O₆SiSnTi [P1, triclinic]; MACE-MPA-0 (machine-learned potential); V/N 16.8 A^3/atom
B₄ThW [Cmmm, orthorhombic], tantalum incorporated on the tungsten sublattice, 1 out of 4; r²SCAN+rVV10; D(E) averaged from about 0.4 eV below to about 0.4 eV above E_F 0.229 states/eV per atom
GST124 [R3m, rhombohedral], sheet, layer count 1; HSE06 (remark: doubtful); ionization potential (IP) 4.69 eV
C3Si5 [R3m], (11-20) surface, 4.8 Å film; MACE-MPA-0 (machine-learned potential); E_surf 1.28 J/m^2
HfSe₄Zr, sheet; HSE06@PBE; electron affinity (EA) 4.70 eV
STe₃W₂, sheet; revPBE (remark: doubtful); ionization potential (IP) 4.39 eV
wurtzite BP [P63mc], (10-10) surface, 16.5 Å film; HSE06; ionization potential (IP) 5.35 eV
Fe₂Mn [P-3m1, trigonal], (0001) facet, thickness t = 7.3 Å; PBE (remark: doubtful); net spin moment 1.27 Bohr magnetons per atom
O₈Ti₃V [Cm, monoclinic]; TPSS; largest atomic spin magnetic moment 0.912 Bohr magnetons
beta-platinum(II) iodide [P2₁/c, monoclinic], (010) facet, thickness t = 12.8 Å; PBE; electron affinity (EA) 4.99 eV
Ge₆S₅Se₇ [P1, triclinic]; PBEsol; mass density 3.823 g/cm3; average nearest-neighbor distance 2.287 angstrom; lattice parameter along the a axis 6.965 angstrom; b 7.121 angstrom; length of lattice vector c 12.03 angstrom; average distance from Se to its 2 nearest neighbors 2.370 angstrom
Pb₃S₂Se [P-3m1, trigonal]; PET-OMat-S (machine-learned potential); G_H 25.10 GPa; Young's modulus E in the Hill approximation 64.15 GPa; elastic tensor component C11 79.79 GPa; elastic tensor component C12 26.27 GPa; elastic tensor component C13 38.18 GPa; elastic tensor component C33 68.42 GPa
FLi₄N [I4₁/a, tetragonal]; PBEsol+D3 (remark: doubtful); hole effective mass (harmonic mean over directions) 4.427 m0
wurtzite zinc selenide, (10-10) facet, thickness t = 3.5 Å; HSE06@PBE; electron affinity (EA) 3.28 eV [observed: ZnSe (cubic, F-43m): electron affinity = 4.09 eV]
rock salt titanium nitride, (110) facet, thickness t = 6.0 Å; rVV10; work function Φ 3.60 eV [observed: TiN (Fm-3m): work function = 3.74 eV (approximate value)]
Ge₃Si₅ [R3m, rhombohedral], arsenic incorporated on the silicon sublattice (site 1 of 5), 1 out of 20; PBEsol; lattice parameter along the a axis 3.918 angstrom; avg. dopant–NN distance (4 neighbors) 2.452 angstrom; volume change per atom 0.196 %